First-principles data

monoclinic EuTiO3(OH) (space group C2/m, #12); r²SCAN; computed bandgap 0.6 eV
orthorhombic Ra2TiTcO6 (space group Amm2, #38); r²SCAN+U; computed bandgap 1.4 eV